- clean (2 × 1) Si(001) surface, band of the symmetric stretch of H bonded to Ge and Si (one mode per cell) at the reacting site after the step Ge2H6(g) → Ge2H5* + H* (at neighbouring atoms of two dimers in one row (bare Si and bare Si)), 2.4 nm² cell: r2SCAN+rVV10 (remark: the product may have lower forms) harmonic frequency ω 957 1/cm, ω<sub>harm</sub> (D in place of H) 682 1/cm